Within B3LYP-D4/C-PCM, the first intermediate in the aqueous cleavage of the Si-N bond of Si(NH2)3-NHSiH3 (a cluster model of silicon nitride) by HO2⁻ (keeping its O-O bond) (3 further explicit waters, etchant at 1 mol/L, associative path; at this point: adduct) is found to have a Si-N distance (bond to the leaving group) of 1.757 Å, a Si-O distance (new bond) of 1.938 Å and an angle between the new bond and the bond to the leaving group of 84 degrees. TS3 (Si–N bond cleavage, Si nitride model cluster Si(NH2)3-NHSiH3, aqueous H2F3⁻ etchant) (3 further explicit waters, etchant at 1 mol/L, associative path; at this point: Si-N breaks) was studied in B3LYP-D4/C-PCM, where its Si-N distance (bond to the leaving group) equals 2.812 Å and its magnitude of the imaginary frequency equals 99 cm-1. Within B3LYP-D4/C-PCM, aqueous SiH-NH at a corner of the cage Si4(NH)6, whose other corners bear H (before any attack on the bond shown by the dash) is found to have a Si-N distance (bond to the leaving group) of 1.748 Å. the first intermediate in the aqueous cleavage of the Si-N bond of SiF-NH at a corner of the cage Si4(NH)6, whose other corners bear H (a cluster model of silicon nitride) by HF (3 further explicit waters, etchant at 1 mol/L, associative path; at this point: adduct) was studied in B3LYP-D4/C-PCM, where its Si-N distance (bond to the leaving group) equals 1.748 Å. Within ωB97X-D3(BJ), the transition state of the gas-phase reaction HN(CH3)2 + Si(OCH3)(OSiH3)3 → CH3OH + Si(OSiH3)3(N(CH3)2) (singlet path, step 2 of 2; second reactant: a molecular model of a methoxy group; surface modeled: silica) is found to have a Si-N distance (bond that the reaction forms) of 1.82 Å and a Si-N Mayer bond order (bond that the reaction forms) of 0.88. the second intermediate in the aqueous cleavage of the Si-N bond of Si(CH3)2(NH2)-NHSiH3 (a cluster model of SiCN) by H3PO4 (3 further explicit waters, etchant at 1 mol/L, associative path; at this point: adduct) was studied in B3LYP-D4/C-PCM, where its Si-N distance (bond to the leaving group) equals 2.076 Å, its Si-O distance (new bond) equals 1.687 Å and its angle between the new bond and the bond to the leaving group equals 84 degrees. Within B3LYP-D4/C-PCM, the first transition state in the aqueous cleavage of the Si-N bond of Si(NH2)3-NHSiH3 (a cluster model of silicon nitride) by H2O2 (keeping its O-O bond) (3 further explicit waters, etchant at 1 mol/L, associative path; at this point: Si-O forms) is found to have a Si-N distance (bond to the leaving group) of 1.709 Å, a magnitude of the imaginary frequency of 54 cm-1, a Si-O distance (forming bond) of 2.656 Å and an angle between the forming bond and the bond to the leaving group of 76 degrees. Within B3LYP-D4/C-PCM, the transition state in the aqueous cleavage of the Si-N bond of SiH-NH at a corner of the cage Si4(NH)6, whose other corners bear H (a cluster model of silicon nitride) by H3PO4 (3 further explicit waters, etchant at 1 mol/L, direct path with no adduct; at this point: Si-O forms, Si-N breaks and 3 H transfers) is found to have a Si-N distance (bond to the leaving group) of 2.110 Å, a magnitude of the imaginary frequency of 583 cm-1, a Si-O distance (forming bond) of 1.895 Å and an angle between the forming bond and the bond to the leaving group of 168 degrees. Within B3LYP-D4/C-PCM, the fourth intermediate in the aqueous cleavage of the Si-N bond of Si(NH2)2-NH in the ring Si(NH2)2NH(SiH2NH) (a cluster model of silicon nitride) by acid hydrolysis with H3O⁺ (3 further explicit waters, etchant at 1 mol/L, associative path; at this point: adduct) is found to have a Si-N distance (bond to the leaving group) of 2.087 Å, a Si-O distance (new bond) of 1.650 Å and an angle between the new bond and the bond to the leaving group of 94 degrees. the second intermediate in the aqueous cleavage of the Si-N bond of SiF3-N(SiH3)2 (a cluster model of silicon nitride) by water (3 further explicit waters, in pure water, associative path; at this point: adduct) was studied in B3LYP-D4/C-PCM, where its Si-N distance (bond to the leaving group) equals 1.986 Å, its Si-O distance (new bond) equals 1.641 Å and its angle between the new bond and the bond to the leaving group equals 88 degrees. Within B3LYP-D4/C-PCM, the third transition state in the aqueous cleavage of the Si-N bond of Si(NH2)2F-NHSiH3 (a cluster model of silicon nitride) by F⁻ (4 further explicit waters, etchant at 1 mol/L, associative path; at this point: Si-F forms) is found to have a Si-N distance (bond to the leaving group) of 1.766 Å, a magnitude of the imaginary frequency of 137 cm-1, a Si-F distance (forming bond) of 2.281 Å and an angle between the forming bond and the bond to the leaving group of 169 degrees. Within PBE0-D3(BJ), gaseous Si(NiPr2)(OMe)3 is found to have a Si-N distance (centre to ligand) of 1.693 Å, a Si-O distance (centre to ligand) of 1.637 Å, an intrinsic atomic orbital charge on the central Si of 1.72 e and a Bader charge on the central Si of 3.24 e. Within B3LYP-D4/C-PCM, the third intermediate in the aqueous cleavage of the Si-N bond of Si(NH2)F2-N(SiH3)2 (a cluster model of silicon nitride) by water (3 further explicit waters, in pure water, associative path; at this point: adduct) is found to have a Si-N distance (bond to the leaving group) of 1.805 Å. Within PBE0-D3(BJ), gaseous Si(NMe2)3(OSiH3) is found to have a Si-N distance (centre to ligand) of 1.708 Å, a Si-O distance (centre to ligand) of 1.648 Å, an intrinsic atomic orbital charge on the central Si of 1.57 e and a Bader charge on the central Si of 3.19 e. Within B3LYP-D4/C-PCM, the third transition state in the aqueous cleavage of the Si-N bond of Si(NH2)(OH)2-NH2 (a cluster model of silicon nitride) by water (3 further explicit waters, in pure water, associative path; at this point: 2 H transfers) is found to have a Si-N distance (bond to the leaving group) of 1.961 Å and a magnitude of the imaginary frequency of 876 cm-1. the second intermediate in the aqueous cleavage of the Si-N bond of Si(OH)2-NH in the ring Si(OH)2NH(SiH2NH)3 (a cluster model of silicon nitride) by OH⁻ (3 further explicit waters, etchant at 1 mol/L, associative path; at this point: adduct) was studied in B3LYP-D4/C-PCM, where its Si-N distance (bond to the leaving group) equals 2.103 Å. Within B3LYP-D4/C-PCM, the first intermediate in the aqueous cleavage of the Si-N bond of Si(NH2)3-NHSiH3 (a cluster model of silicon nitride) by acid hydrolysis with H3O⁺ (3 further explicit waters, etchant at 1 mol/L, associative path; at this point: adduct) is found to have a Si-N distance (bond to the leaving group) of 1.738 Å, a Si-O distance (new bond) of 1.899 Å and an angle between the new bond and the bond to the leaving group of 90 degrees. Within B3LYP-D4/C-PCM, the first intermediate in the aqueous cleavage of the Si-N bond of Si(OH)2-NH in the ring Si(OH)2NH(SiH2NH)3 (a cluster model of silicon nitride) by water (3 further explicit waters, in pure water, associative path; at this point: adduct) is found to have a Si-N distance (bond to the leaving group) of 1.737 Å. the reactant complex of the gas-phase reaction Si(CH3)2(N(CH3)2)2 + cyclo[OSiH2OSiH2OSiH2] → Si(CH3)2(N(CH3)2)(OSiH2OSiH2OSiH2N(CH3)2) (singlet; second reactant: a molecular model of a siloxane ring of three Si; surface modeled: silica) was studied in ωB97X-D3(BJ), where its Si-N distance (bond that the reaction breaks) equals 1.81 Å, its Si-N Mayer bond order (bond that the reaction breaks) equals 0.83, its Si-O distance (bond that the reaction breaks) equals 1.67 Å, its Si-O Mayer bond order (bond that the reaction breaks) equals 0.98, its Si-O distance (bond that the reaction forms) equals 3.14 Å and its Si-O Mayer bond order (bond that the reaction forms) equals 0.02. the third saddle point on the path by which water, aided by H3PO4, cleaves the Si–N bond of the silicon nitride model compound Si(OH)3-NHSiH3 in aqueous solution (3 further explicit waters, etchant at 1 mol/L, associative path; at this point: Si-N breaks) was studied in B3LYP-D4/C-PCM, where its Si-N distance (bond to the leaving group) equals 2.608 Å and its magnitude of the imaginary frequency equals 73 cm-1. the fourth intermediate in the aqueous cleavage of the Si-N bond of Si(NH2)2(OH)-NHSiH3 (a cluster model of silicon nitride) by water (helped by H2PO4⁻) (3 further explicit waters, etchant at 1 mol/L, associative path; at this point: adduct) was studied in B3LYP-D4/C-PCM, where its Si-N distance (bond to the leaving group) equals 1.799 Å. the third intermediate in the aqueous cleavage of the Si-N bond of Si(NH2)3-NHSi(OH)3 (a cluster model of silicon nitride) by HF with H3O⁺ (3 further explicit waters, etchant at 1 mol/L, its parts already together, associative path; at this point: adduct) was studied in B3LYP-D4/C-PCM, where its Si-N distance (bond to the leaving group) equals 1.761 Å. Within B3LYP-D4/C-PCM, the second transition state in the aqueous cleavage of the Si-N bond of Si(NH2)2F-NHSiH3 (a cluster model of silicon nitride) by water (helped by H2PO4⁻) (3 further explicit waters, etchant at 1 mol/L, associative path; at this point: H transfer) is found to have a Si-N distance (bond to the leaving group) of 1.724 Å and a magnitude of the imaginary frequency of 717 cm-1. the third transition state in the aqueous cleavage of the Si-N bond of Si(OSiH3)2(NH2)-NHSiH3 (a cluster model of silicon oxynitride) by water (3 further explicit waters, in pure water, associative path; at this point: Si-N breaks) was studied in B3LYP-D4/C-PCM, where its Si-N distance (bond to the leaving group) equals 2.424 Å and its magnitude of the imaginary frequency equals 146 cm-1. Within B3LYP-D4/C-PCM, the third transition state in the aqueous cleavage of the Si-N bond of SiF-NH at a corner of the cage Si4(NH)6, whose other corners bear H (a cluster model of silicon nitride) by F⁻ (3 further explicit waters, etchant at 1 mol/L, associative path; at this point: Si-N breaks) is found to have a Si-N distance (bond to the leaving group) of 2.466 Å and a magnitude of the imaginary frequency of 145 cm-1. Within B3LYP-D4/C-PCM, the second transition state in the aqueous cleavage of the Si-N bond of Si(OH)3-NHSiH3 (a cluster model of silicon nitride) by HF with acetic acid (3 further explicit waters, etchant at 1 mol/L, its parts already together, associative path; at this point: Si-N breaks) is found to have a Si-N distance (bond to the leaving group) of 2.429 Å and a magnitude of the imaginary frequency of 137 cm-1. Within B3LYP-D4/C-PCM, the first Si-N cleavage intermediate (silicon nitride cluster model Si(NH2)2(OH)-NH2, etchant H3PO4, aqueous) (3 further explicit waters, etchant at 1 mol/L, associative path; at this point: adduct) is found to have a Si-N distance (bond to the leaving group) of 1.729 Å. Within B3LYP-D4/C-PCM, the sixth intermediate in the aqueous cleavage of the Si-N bond of Si(NH2)F2-NH2 (a cluster model of silicon nitride) by water (helped by H3PO4) (3 further explicit waters, etchant at 1 mol/L, associative path; at this point: adduct) is found to have a Si-N distance (bond to the leaving group) of 1.932 Å. the transition state of the gas-phase reaction Si(CH3)3(N(CH3)2) + cyclo[NHSiH2NHSiH2] → Si(CH3)3(NHSiH2NHSiH2N(CH3)2) (singlet path; second reactant: a molecular model of a silazane ring of two Si; surface modeled: silicon nitride) was studied in ωB97X-D3(BJ), where its Si-N distance (shorter breaking bond) equals 2.01 Å, its Si-N Mayer bond order (shorter breaking bond) equals 0.61, its Si-N distance (longer breaking bond) equals 2.02 Å, its Si-N Mayer bond order (longer breaking bond) equals 0.59, its Si-N distance (shorter forming bond) equals 1.87 Å and its Si-N Mayer bond order (shorter forming bond) equals 0.76. the first intermediate in the aqueous cleavage of the Si-N bond of Si(NHSiH3)2F-NHSiH3 (a cluster model of silicon nitride) by water (helped by ethylenediamine) (3 further explicit waters, etchant at 1 mol/L, associative path; at this point: adduct) was studied in B3LYP-D4/C-PCM, where its Si-N distance (bond to the leaving group) equals 1.737 Å, its Si-O distance (new bond) equals 1.883 Å and its angle between the new bond and the bond to the leaving group equals 90 degrees. the second transition state in the aqueous cleavage of the Si-N bond of Si(NH2)2(OH)-NHSiH3 (a cluster model of silicon nitride) by HF with H3PO4 (3 further explicit waters, etchant at 1 mol/L, its parts already together, associative path; at this point: Si-O forms) was studied in B3LYP-D4/C-PCM, where its Si-N distance (bond to the leaving group) equals 1.713 Å, its magnitude of the imaginary frequency equals 65 cm-1, its Si-O distance (forming bond) equals 3.113 Å and its angle between the forming bond and the bond to the leaving group equals 166 degrees. the fifth intermediate in the aqueous cleavage of the Si-N bond of Si(NH2)2F-N(SiH3)2 (a cluster model of silicon nitride) by H3PO4 (3 further explicit waters, etchant at 1 mol/L, associative path; at this point: adduct) was studied in B3LYP-D4/C-PCM, where its Si-N distance (bond to the leaving group) equals 1.986 Å.